Computed values

When monoclinic CdMgP2S6 in C2 is calculated with r2SCAN+rVV10, the total magnetic moment per atom is 0.00 μB/atom.

When Ba3Ag2O5 in Pbca is calculated with HSE06, the calculated E_gap is 1.60 eV.

When the monoclinic Cr3Ir2KS8 (2 0 -1) surface in C2/m is calculated with r2SCAN, the surface energy is 0.42 J/m^2.

When W5Re2C7 in P-6m2 is calculated with r2SCAN, the total magnetic moment per atom is 0.00 μB/atom.

When the monoclinic C7Nb2Sc6 (1 0 1) surface in C2 is calculated with r2SCAN, the work function φ is 3.48 eV.

We ran r2SCAN+rVV10, without spin-orbit coupling, averaged at 300 K, over all directions on orthorhombic CsMgPrTe3 in Cmcm and found that its ⟨mh*⟩ is 0.62 m_e.

We ran r2SCAN on rhombohedral BaO7ReSb in R-3 and found that its modulus of rigidity (G) is 27 GPa and its Young's modulus E is 73 GPa.

We ran r2SCAN on orthorhombic CuRh2Sn3Zr3 in Imm2 and found that its total magnetic moment per atom is 0.00 μB/atom.

When rhombohedral Al2As2Ca3Se2 in R-3m is calculated with r2SCAN+rVV10, the mass per unit volume is 3.67 g/cm^3, the energy above the convex hull of competing phases is 31 meV per atom and the crystal binding energy relative to isolated atoms is 4.33 eV per atom.

We ran HSE06 on triclinic As6CaO24Th4 in P1 and found that its calculated smallest valence-to-conduction band separation at the same k-point is 6.16 eV.

We ran r2SCAN on orthorhombic KMo2N16Si8Ta2 in Cmcm and found that its modulus of rigidity (G) is 55 GPa and its Young's modulus E is 140 GPa.

We ran r2SCAN on the (111) surface of MnSn2 in I4/mcm and found that its work function φ is 4.15 eV.

When wurtsalt N2ZnZr in P3m1 is calculated with the study of doping limits (r2SCAN, against HSE06's band edges), the p-type doping limit above the VBM is 1.19 eV, the n-type Fermi-level pinning position below the conduction band edge is 1.01 eV and the lower of the n-type and p-type doping limits is 1.01 eV.

When HgOS in R-3m is calculated with r2SCAN+rVV10, the total magnetic moment per atom is 0.00 μB/atom.

We ran r2SCAN on MAX-phase GaNV2 and found that its total magnetic moment per atom is 0.00 μB/atom.

We ran r2SCAN on Na3Er2IrS6 in C2/m and found that its cell volume per atom is 20.5 Å3/atom.